Relaxed structures from a DFT study of WF adsorbed on Si-terminated tetragonal WSi2(112) precovered with 14.5 F per nm²

They can include metastable forms and reference structures, such as a clean host or a free molecule. Learned potentials proposed many of the starting structures, and made any amorphous part.

A slab (F19Si60W25), relaxed in rev-vdW-DF2 with the first 48 atoms held:
104
Lattice="12.8777 0 0 -3.2607 9.6582 0 0 0 25" pbc="T T F"
Si 3.079 3.092 6
Si 9.518 3.092 6
Si -0.154 6.311 6
Si 6.285 6.311 6
Si 3.051 9.531 6
Si 9.49 9.531 6
Si 5.51 2.3 6.67
Si 11.949 2.3 6.67
Si 2.276 5.519 6.67
Si 8.715 5.519 6.67
Si -0.957 8.739 6.67
Si 5.482 8.739 6.67
W 1.479 1.485 7.322
W 7.918 1.485 7.322
W 4.685 4.705 7.322
W 11.124 4.705 7.322
W 1.451 7.924 7.322
W 7.89 7.924 7.322
Si 3.887 0.671 7.973
Si 10.326 0.671 7.973
Si 0.654 3.89 7.973
Si 7.093 3.89 7.973
Si 3.86 7.109 7.973
Si 10.299 7.109 7.973
Si 3.085 3.098 8.643
Si 9.524 3.098 8.643
Si -0.148 6.317 8.643
Si 6.29 6.317 8.643
Si 3.057 9.537 8.643
Si 9.496 9.537 8.643
W 5.493 2.283 9.294
W 11.932 2.283 9.294
W 2.26 5.503 9.294
W 8.699 5.503 9.294
W -0.973 8.722 9.294
W 5.465 8.722 9.294
Si 1.462 1.468 9.946
Si 7.901 1.468 9.946
Si 4.668 4.688 9.946
Si 11.107 4.688 9.946
Si 1.435 7.907 9.946
Si 7.874 7.907 9.946
Si 3.893 0.676 10.616
Si 10.332 0.676 10.616
Si 0.66 3.896 10.616
Si 7.099 3.896 10.616
Si 3.866 7.115 10.616
Si 10.304 7.115 10.616
W 3.054 3.078 11.205
W -0.185 6.305 11.188
W 9.523 3.088 11.342
W 6.268 6.294 11.314
W 3.059 9.51 11.28
W 9.467 9.514 11.266
Si 2.229 5.504 11.939
Si 5.431 8.725 11.913
Si 11.966 2.249 12.041
Si 5.452 2.268 11.977
Si 8.679 5.482 12.035
Si -0.981 8.764 12.011
Si 1.516 1.52 12.545
Si 7.817 1.523 12.499
Si 11.171 4.751 12.548
Si 7.978 7.808 12.515
Si 4.59 4.612 12.572
Si 1.381 7.877 12.72
W 3.851 7.107 13.146
W 3.956 0.714 13.204
W 0.709 3.938 13.168
W 7.072 3.892 13.192
W 10.402 7.183 13.242
W 10.328 0.718 13.254
Si -0.138 6.239 13.701
Si 3.03 3.038 13.79
Si 9.279 3.012 13.925
Si 3.045 9.382 13.871
W 6.152 7.873 14.311
Si 8.915 8.936 14.416
Si 5.384 5.464 14.539
Si 8.337 0.666 14.782
Si 7.776 5.741 14.815
F 2.571 0.133 15.013
F 9.437 6.191 14.966
Si 11.62 1.751 15.106
F -0.309 3.115 15.06
F 6.156 2.708 15.216
F 10.102 3.713 15.17
F 2.621 6.277 15.236
F 0.175 0.774 15.296
Si -1.103 8.189 15.275
Si 4.979 1.547 15.431
Si 1.599 4.986 15.398
F 0.367 7.854 15.862
F 8.422 8.468 15.905
F 4.907 5.007 15.998
F 5.792 7.974 16.154
F 8.293 1.206 16.287
F 5.694 0.448 16.385
F 2.366 4.049 16.434
F 0.371 5.406 16.351
F 7.664 5.369 16.38
F 3.99 2.174 16.506
F 11.141 1.732 16.614
F -1.95 8.181 16.622

A slab (F19Si60W25), relaxed in rev-vdW-DF2 with the first 48 atoms held:
104
Lattice="12.8777 0 0 -3.2607 9.6582 0 0 0 25" pbc="T T F"
Si 3.079 3.092 6
Si 9.518 3.092 6
Si -0.154 6.311 6
Si 6.285 6.311 6
Si 3.051 9.531 6
Si 9.49 9.531 6
Si 5.51 2.3 6.67
Si 11.949 2.3 6.67
Si 2.276 5.519 6.67
Si 8.715 5.519 6.67
Si -0.957 8.739 6.67
Si 5.482 8.739 6.67
W 1.479 1.485 7.322
W 7.918 1.485 7.322
W 4.685 4.705 7.322
W 11.124 4.705 7.322
W 1.451 7.924 7.322
W 7.89 7.924 7.322
Si 3.887 0.671 7.973
Si 10.326 0.671 7.973
Si 0.654 3.89 7.973
Si 7.093 3.89 7.973
Si 3.86 7.109 7.973
Si 10.299 7.109 7.973
Si 3.085 3.098 8.643
Si 9.524 3.098 8.643
Si -0.148 6.317 8.643
Si 6.29 6.317 8.643
Si 3.057 9.537 8.643
Si 9.496 9.537 8.643
W 5.493 2.283 9.294
W 11.932 2.283 9.294
W 2.26 5.503 9.294
W 8.699 5.503 9.294
W -0.973 8.722 9.294
W 5.465 8.722 9.294
Si 1.462 1.468 9.946
Si 7.901 1.468 9.946
Si 4.668 4.688 9.946
Si 11.107 4.688 9.946
Si 1.435 7.907 9.946
Si 7.874 7.907 9.946
Si 3.893 0.676 10.616
Si 10.332 0.676 10.616
Si 0.66 3.896 10.616
Si 7.099 3.896 10.616
Si 3.866 7.115 10.616
Si 10.304 7.115 10.616
W 3.077 3.092 11.229
W 9.511 3.087 11.223
W -0.163 6.3 11.229
W 6.277 6.298 11.22
W 3.044 9.526 11.213
W 9.474 9.52 11.325
Si 5.46 2.269 11.967
Si 8.694 5.44 11.98
Si 2.238 5.49 11.974
Si 5.403 8.716 11.974
Si 11.871 2.295 12.069
Si -0.948 8.662 12.063
Si 1.525 1.541 12.515
Si 7.955 1.493 12.463
Si 11.133 4.727 12.504
Si 7.81 7.853 12.529
Si 1.474 7.96 12.516
Si 4.764 4.76 12.575
W 3.927 0.736 13.202
W 7.113 3.852 13.179
W 0.699 3.956 13.206
W 3.842 7.131 13.167
W 10.29 0.66 13.255
W 10.298 7.093 13.253
Si 9.316 9.368 13.866
Si 2.672 2.691 14.363
Si 2.575 8.964 14.449
Si -0.71 5.675 14.475
Si 5.986 6.013 14.46
Si 5.64 2.205 14.589
Si 8.74 2.498 14.561
Si 2.484 5.467 14.608
Si 8.433 5.573 14.575
Si 5.535 8.464 14.579
F 0.568 0.56 15.007
F 6.767 0.741 14.992
F -0.186 2.932 15.042
F 3.649 4.1 15.03
Si 11.316 1.98 15.09
Si -1.271 8.169 15.091
F -0.292 9.522 15.058
F 10.327 3.396 15.198
F 0.166 7.184 15.232
W 7.882 7.912 15.166
F 2.27 2.286 15.869
F -1.051 5.229 15.986
F 5.612 5.644 16
F 2.121 8.644 15.957
F 8.429 2.177 16.107
F 5.353 2.457 16.145
F 8.78 5.151 16.109
F 2.111 5.705 16.147
F 5.124 8.787 16.122
F 11.356 1.506 16.602
F -1.752 8.188 16.601
F 8.086 8.111 16.986

A slab (F19Si60W25), relaxed in rev-vdW-DF2 with the first 48 atoms held:
104
Lattice="12.8777 0 0 -3.2607 9.6582 0 0 0 25" pbc="T T F"
Si 3.079 3.092 6
Si 9.518 3.092 6
Si -0.154 6.311 6
Si 6.285 6.311 6
Si 3.051 9.531 6
Si 9.49 9.531 6
Si 5.51 2.3 6.67
Si 11.949 2.3 6.67
Si 2.276 5.519 6.67
Si 8.715 5.519 6.67
Si -0.957 8.739 6.67
Si 5.482 8.739 6.67
W 1.479 1.485 7.322
W 7.918 1.485 7.322
W 4.685 4.705 7.322
W 11.124 4.705 7.322
W 1.451 7.924 7.322
W 7.89 7.924 7.322
Si 3.887 0.671 7.973
Si 10.326 0.671 7.973
Si 0.654 3.89 7.973
Si 7.093 3.89 7.973
Si 3.86 7.109 7.973
Si 10.299 7.109 7.973
Si 3.085 3.098 8.643
Si 9.524 3.098 8.643
Si -0.148 6.317 8.643
Si 6.29 6.317 8.643
Si 3.057 9.537 8.643
Si 9.496 9.537 8.643
W 5.493 2.283 9.294
W 11.932 2.283 9.294
W 2.26 5.503 9.294
W 8.699 5.503 9.294
W -0.973 8.722 9.294
W 5.465 8.722 9.294
Si 1.462 1.468 9.946
Si 7.901 1.468 9.946
Si 4.668 4.688 9.946
Si 11.107 4.688 9.946
Si 1.435 7.907 9.946
Si 7.874 7.907 9.946
Si 3.893 0.676 10.616
Si 10.332 0.676 10.616
Si 0.66 3.896 10.616
Si 7.099 3.896 10.616
Si 3.866 7.115 10.616
Si 10.304 7.115 10.616
W 3.068 3.055 11.197
W 3.036 9.522 11.242
W 9.512 3.097 11.312
W -0.169 6.32 11.257
W 6.285 6.304 11.292
W 9.492 9.547 11.279
Si -0.943 8.684 11.915
Si 5.473 2.284 11.983
Si 11.906 2.299 12.047
Si 2.271 5.503 11.958
Si 5.452 8.676 12.034
Si 8.665 5.485 12.131
Si 1.412 1.665 12.415
Si 7.908 7.931 12.474
Si 7.81 1.424 12.62
Si 11.106 4.764 12.59
Si 4.574 4.602 12.718
Si 1.455 7.897 12.653
W 3.837 7.08 13.13
W 10.314 7.22 13.143
W 3.888 0.651 13.23
W 0.724 3.971 13.196
W 10.352 0.699 13.25
W 7.081 3.897 13.269
Si 3.087 3.024 13.791
Si -0.241 6.214 13.791
Si 3.059 9.417 13.815
Si 9.238 2.902 13.854
Si 6.01 6.138 13.905
W 1.5 0.09 14.235
Si 8.704 8.764 14.527
F 6.926 7.101 14.88
Si 8.572 0.052 14.982
Si 11.334 1.955 15.121
F -0.125 2.85 15.072
F 2.834 6.33 15.064
F 5.907 2.824 15.187
F 10.401 3.502 15.185
Si 1.823 5.012 15.324
Si -0.379 7.949 15.309
Si 4.928 1.483 15.436
Si 7.749 4.738 15.728
F 8.969 5.792 15.73
F 1.258 0.723 15.973
F 8.395 1.274 16.021
F 5.19 8.482 16.008
F 8.578 8.584 16.116
F 0.942 8.299 16.156
F 5.918 0.594 16.345
F 2.795 4.176 16.287
F 0.764 5.522 16.424
F -1.376 7.445 16.468
F 3.882 1.92 16.553
F 6.491 5.306 16.55
F 11.286 1.618 16.663
F 8.26 3.624 16.744

A slab (F19Si60W25), relaxed in rev-vdW-DF2 with the first 48 atoms held:
104
Lattice="12.8777 0 0 -3.2607 9.6582 0 0 0 25" pbc="T T F"
Si 3.079 3.092 6
Si 9.518 3.092 6
Si -0.154 6.311 6
Si 6.285 6.311 6
Si 3.051 9.531 6
Si 9.49 9.531 6
Si 5.51 2.3 6.67
Si 11.949 2.3 6.67
Si 2.276 5.519 6.67
Si 8.715 5.519 6.67
Si -0.957 8.739 6.67
Si 5.482 8.739 6.67
W 1.479 1.485 7.322
W 7.918 1.485 7.322
W 4.685 4.705 7.322
W 11.124 4.705 7.322
W 1.451 7.924 7.322
W 7.89 7.924 7.322
Si 3.887 0.671 7.973
Si 10.326 0.671 7.973
Si 0.654 3.89 7.973
Si 7.093 3.89 7.973
Si 3.86 7.109 7.973
Si 10.299 7.109 7.973
Si 3.085 3.098 8.643
Si 9.524 3.098 8.643
Si -0.148 6.317 8.643
Si 6.29 6.317 8.643
Si 3.057 9.537 8.643
Si 9.496 9.537 8.643
W 5.493 2.283 9.294
W 11.932 2.283 9.294
W 2.26 5.503 9.294
W 8.699 5.503 9.294
W -0.973 8.722 9.294
W 5.465 8.722 9.294
Si 1.462 1.468 9.946
Si 7.901 1.468 9.946
Si 4.668 4.688 9.946
Si 11.107 4.688 9.946
Si 1.435 7.907 9.946
Si 7.874 7.907 9.946
Si 3.893 0.676 10.616
Si 10.332 0.676 10.616
Si 0.66 3.896 10.616
Si 7.099 3.896 10.616
Si 3.866 7.115 10.616
Si 10.304 7.115 10.616
W 3.061 3.08 11.244
W 9.508 3.093 11.246
W -0.156 6.284 11.239
W 6.273 6.305 11.228
W 3.034 9.517 11.24
W 9.472 9.521 11.328
Si -0.973 8.658 11.906
Si 11.858 2.281 12.047
Si 8.69 5.466 11.953
Si 5.407 8.727 11.952
Si 5.446 2.273 12.052
Si 2.277 5.446 12.063
Si 1.471 1.524 12.455
Si 7.904 1.493 12.491
Si 11.143 4.703 12.499
Si 1.452 7.879 12.484
Si 4.75 4.77 12.563
Si 7.799 7.85 12.554
W 3.865 0.644 13.234
W 7.155 3.914 13.175
W 10.33 7.118 13.201
W 3.873 7.19 13.172
W 10.289 0.68 13.26
W 0.706 3.916 13.274
Si 9.324 9.339 13.9
Si 6.136 6.173 14.283
Si -0.734 5.798 14.356
Si 2.452 8.886 14.419
Si 2.493 2.321 14.454
Si 8.836 2.512 14.465
Si -0.846 8.651 14.517
Si 8.537 5.606 14.593
Si 5.559 8.569 14.595
F 6.007 3.108 14.999
F 0.57 0.511 15.076
Si 5.143 1.685 15.078
Si 11.302 1.969 15.121
F -0.203 2.933 15.097
Si 2.147 4.885 15.082
F 3.052 6.274 15.056
F 3.576 3.946 15.174
W 7.893 7.916 15.189
F 6.569 0.713 15.258
F 10.386 3.421 15.283
F 5.623 5.665 15.757
F 1.982 8.369 15.879
F 2.126 2.132 16.01
F 8.389 2.212 15.986
F -0.866 5.636 15.954
F 8.825 5.163 16.134
F -0.82 8.501 16.111
F 5.093 8.824 16.134
F 11.341 1.456 16.622
F 4.719 1.729 16.603
F 1.68 4.904 16.593
F 8.088 8.058 17.02

A slab (F19Si60W25), relaxed in rev-vdW-DF2 with the first 48 atoms held:
104
Lattice="12.8777 0 0 -3.2607 9.6582 0 0 0 25" pbc="T T F"
Si 3.079 3.092 6
Si 9.518 3.092 6
Si -0.154 6.311 6
Si 6.285 6.311 6
Si 3.051 9.531 6
Si 9.49 9.531 6
Si 5.51 2.3 6.67
Si 11.949 2.3 6.67
Si 2.276 5.519 6.67
Si 8.715 5.519 6.67
Si -0.957 8.739 6.67
Si 5.482 8.739 6.67
W 1.479 1.485 7.322
W 7.918 1.485 7.322
W 4.685 4.705 7.322
W 11.124 4.705 7.322
W 1.451 7.924 7.322
W 7.89 7.924 7.322
Si 3.887 0.671 7.973
Si 10.326 0.671 7.973
Si 0.654 3.89 7.973
Si 7.093 3.89 7.973
Si 3.86 7.109 7.973
Si 10.299 7.109 7.973
Si 3.085 3.098 8.643
Si 9.524 3.098 8.643
Si -0.148 6.317 8.643
Si 6.29 6.317 8.643
Si 3.057 9.537 8.643
Si 9.496 9.537 8.643
W 5.493 2.283 9.294
W 11.932 2.283 9.294
W 2.26 5.503 9.294
W 8.699 5.503 9.294
W -0.973 8.722 9.294
W 5.465 8.722 9.294
Si 1.462 1.468 9.946
Si 7.901 1.468 9.946
Si 4.668 4.688 9.946
Si 11.107 4.688 9.946
Si 1.435 7.907 9.946
Si 7.874 7.907 9.946
Si 3.893 0.676 10.616
Si 10.332 0.676 10.616
Si 0.66 3.896 10.616
Si 7.099 3.896 10.616
Si 3.866 7.115 10.616
Si 10.304 7.115 10.616
W 3.066 3.065 11.204
W -0.173 6.303 11.208
W 9.532 3.093 11.329
W 6.282 6.314 11.282
W 3.029 9.517 11.261
W 9.499 9.552 11.274
Si -0.938 8.66 11.86
Si 5.475 2.28 12.033
Si 2.23 5.525 11.996
Si 5.448 8.684 12.033
Si 11.901 2.291 12.071
Si 8.661 5.483 12.099
Si 1.396 1.709 12.449
Si 7.919 7.945 12.423
Si 11.159 4.761 12.541
Si 7.82 1.43 12.615
Si 4.586 4.608 12.704
Si 1.447 7.849 12.653
W 3.857 0.626 13.239
W 7.112 3.913 13.241
W 3.857 7.093 13.15
W 10.333 7.25 13.19
W 10.383 0.639 13.292
W 0.715 4.006 13.257
Si 3.12 2.986 13.776
Si 3.053 9.478 13.814
Si 9.222 2.852 13.904
Si 6.044 6.126 13.895
W 1.264 0.004 14.109
Si -0.81 5.723 14.475
Si -0.176 8.044 14.556
Si 8.489 8.475 14.677
F 7.057 7.079 14.904
Si 5.28 9.649 14.971
F -0.177 2.814 15.142
F 2.904 6.367 15.065
Si 11.331 1.851 15.205
F 10.258 3.335 15.315
Si 2 4.972 15.357
Si 4.628 1.171 15.652
F 5.522 2.517 15.698
Si 7.452 4.516 15.833
F 0.96 0.498 15.884
F 5.2 8.37 15.949
F -1.301 5.423 15.974
F 8.697 5.515 16.008
F 8.283 1.15 16.059
F 3.151 4.091 16.084
F 0.158 8.038 16.136
F 8.479 8.475 16.277
F 5.562 0.089 16.404
F 6.148 5.233 16.459
F 1.181 5.441 16.638
F 3.45 1.409 16.696
F 11.273 1.512 16.745
F 7.773 3.393 16.906

A slab (F18Si60W24), relaxed in rev-vdW-DF2 with the first 48 atoms held:
102
Lattice="12.8777 0 0 -3.2607 9.6582 0 0 0 25" pbc="T T F"
Si 3.079 3.092 6
Si 9.518 3.092 6
Si -0.154 6.311 6
Si 6.285 6.311 6
Si 3.051 9.531 6
Si 9.49 9.531 6
Si 5.51 2.3 6.67
Si 11.949 2.3 6.67
Si 2.276 5.519 6.67
Si 8.715 5.519 6.67
Si -0.957 8.739 6.67
Si 5.482 8.739 6.67
W 1.479 1.485 7.322
W 7.918 1.485 7.322
W 4.685 4.705 7.322
W 11.124 4.705 7.322
W 1.451 7.924 7.322
W 7.89 7.924 7.322
Si 3.887 0.671 7.973
Si 10.326 0.671 7.973
Si 0.654 3.89 7.973
Si 7.093 3.89 7.973
Si 3.86 7.109 7.973
Si 10.299 7.109 7.973
Si 3.085 3.098 8.643
Si 9.524 3.098 8.643
Si -0.148 6.317 8.643
Si 6.29 6.317 8.643
Si 3.057 9.537 8.643
Si 9.496 9.537 8.643
W 5.493 2.283 9.294
W 11.932 2.283 9.294
W 2.26 5.503 9.294
W 8.699 5.503 9.294
W -0.973 8.722 9.294
W 5.465 8.722 9.294
Si 1.462 1.468 9.946
Si 7.901 1.468 9.946
Si 4.668 4.688 9.946
Si 11.107 4.688 9.946
Si 1.435 7.907 9.946
Si 7.874 7.907 9.946
Si 3.893 0.676 10.616
Si 10.332 0.676 10.616
Si 0.66 3.896 10.616
Si 7.099 3.896 10.616
Si 3.866 7.115 10.616
Si 10.304 7.115 10.616
W 3.082 3.096 11.239
W 9.505 3.083 11.215
W -0.158 6.299 11.227
W 6.274 6.297 11.222
W 3.038 9.524 11.214
W 9.482 9.528 11.319
Si 8.698 5.433 11.933
Si 5.397 8.719 11.929
Si 5.471 2.258 11.965
Si 2.224 5.507 11.973
Si 11.883 2.288 12.061
Si -0.954 8.673 12.059
Si 1.515 1.526 12.527
Si 7.946 1.498 12.47
Si 4.743 4.744 12.53
Si 11.138 4.713 12.491
Si 1.475 7.963 12.526
Si 7.773 7.82 12.644
W 10.285 0.647 13.214
W 3.932 0.731 13.213
W 7.118 3.868 13.184
W 0.695 3.951 13.205
W 3.86 7.137 13.183
W 10.277 7.087 13.208
Si 9.236 9.292 13.891
Si 2.655 2.673 14.37
Si 5.87 5.886 14.366
Si -0.717 5.675 14.452
Si 8.504 5.737 14.476
Si 5.668 8.551 14.486
Si 2.584 8.952 14.479
Si 5.649 2.178 14.593
Si 8.751 2.544 14.553
Si 2.454 5.452 14.61
F 6.817 0.674 15.032
F -0.233 2.865 15.02
F -0.382 9.488 15.039
Si 11.266 1.922 15.085
F 3.622 4.08 15.055
Si -1.353 8.127 15.091
F 0.39 0.393 15.161
F 10.279 3.413 15.179
F 0.134 7.163 15.199
F 2.219 2.244 15.86
F -1.073 5.205 15.954
F 5.644 5.669 15.951
F 2.099 8.623 15.976
F 8.412 2.194 16.089
F 8.57 5.616 16.078
F 2.091 5.709 16.149
F 5.614 8.57 16.093
F 5.377 2.433 16.15
F 11.256 1.521 16.615
F -1.773 8.094 16.615
